r²SCAN predicts that Al3 O6 Y1 (R-3) has a mh* (harmonic average over directions) of 1.393 m₀, a G_Hill of 111.3 GPa, a Hill-averaged Young's modulus of 279.0 GPa, a single-crystal elastic constant C11 of 425.7 GPa and a single-crystal elastic constant C12 of 139.9 GPa.
HSE06+D3 predicts that C2H10N2O5 (P21212) (ε_biax = +0.8% in the (100) plane) has a theoretical min. direct gap of 5.136 eV, a total energy per atom referenced to zero strain of 0.050 meV/atom and an avg. in-plane stress (+ = tension) of 0.509 GPa.
PET-OMat-S (machine-learned potential) predicts that Bi4 P1 Sc5 (Immm) has a formation energy from the elements of -0.77 eV/atom.
GFN1-xTB (tight binding) predicts that ordered Ge1.5Si0.5C (Imm2) has a density of states N(E) averaged over approximately EF ± 0.2 eV of 0.330 states/eV per atom.
vdW-DF-cx predicts that wurtzite MgS (P63mc) (started as wurtzite) (remark: doubtful: it includes the strain energy of another functional's geometry) has a formation energy from the elements of -1.55 eV/atom. In experiments on MgS (Fm-3m), the formation enthalpy is -347 kJ/mol (298 K).
MACE-MPA-0+D3(BJ) (machine-learned potential) gives Br1 N1 Ti1 (R-3m) (lattice parameters set to ZrNBr values) a K0 of 19 GPa.
r²SCAN predicts that Ag2 Al3 Zn3 (R32) has a formation energy from the elements of 0.01 eV/atom.
HSE06+D3(BJ) predicts that Lu2S3 (Pnma) has an onset energy of strong light absorption (abs. coeff. 10/μm) of 2.754 eV, a reflectance at 589 nm of 26.72 %, a n(589 nm) of 3.139, a n(193 nm) of 2.922 and an imaginary refractive index (193 nm) of 2.255.
PET-MAD-S 1.6 (machine-learned potential) gives As2 Li1 Pd1 Sr2 (P-6m2) (remark: without LO-TO splitting) a maximum zone-center phonon frequency (no LO-TO splitting) of 407 1/cm.
SevenNet-0 (machine-learned potential) gives Al1 Li1 Mg2 Te4 (I-42m) a single-crystal elastic constant C44 of 17.48 GPa, a VRH Poisson's ratio of 0.321, a longitudinal sound velocity vl (polycrystalline) of 3.504 km/s, a transverse sound velocity vt of the polycrystalline aggregate of 1.801 km/s and a θD from the mean sound velocity of 188.1 K.
GGA-PBEsol predicts that Au1 F5 Mg1 (P-1) has a θD from the mean sound velocity of 262.3 K.
r²SCAN predicts that Co1 Rh1 Si2 Sr2 (P-4m2) (ε_biax = +3.6% in the (001) plane) (remark: doubtful) has a total energy per atom referenced to zero strain of 26.58 meV/atom.
HSE gives Ca2 N2 Sn1 (C2/m) a mean atomic volume of 16.6 A^3/atom.
GGA-PBEsol gives Co1 Cr1 F6 (R-3) a K0 of 38 GPa.
r²SCAN predicts that In2 Mg2 O5 (P63/mmc) (remark: doubtful) has a mh* (harmonic average over directions) of 3.468 m₀.
BLYP predicts that B1 Pt2 (P4/mmm) has a density of states N(E) averaged over approximately EF ± 0.4 eV of 0.323 states/eV per atom.
DD-r²SCANH predicts that Zn2SnGeN4 (Pmn21) (+0.75% biaxial strain in the (010) plane) has a theoretical min. direct gap of 1.950 eV.
GGA-PBEsol predicts that Au1 Bi1 Sn1 (P-43m) has a lowest zone-center optical phonon frequency (negative if imaginary) of 44.09 1/cm.
GGA-PBEsol gives Fe5 Ni1 Pt4 (P4/mmm) ([001] axis strained uniaxially by +0.75%) a theoretical band gap Eg of 0.00 eV.
GGA-PBEsol predicts that Sr2Mg2SiGe (P21/m) has a mean atomic volume of 25.4 A^3/atom.
r²SCAN predicts that Nb2 S4 Se2 W1 (P3m1) has a density of states N(E) averaged over approximately EF ± 0.2 eV of 0.652 states/eV per atom.
DD-RSH-CAM predicts that Mg2ZnGeO4 (C2/m) has a theoretical band gap Eg of 3.66 eV.
SevenNet-0 (machine-learned potential) gives Ag2 Cu2 Eu1 Ge4 Na1 (C222) a lowest zone-center optical phonon frequency (negative if imaginary) of 34.08 1/cm.
GGA-PBEsol gives Hg1 Pb4 S5 (R-3m) a mean atomic volume of 24.5 A^3/atom.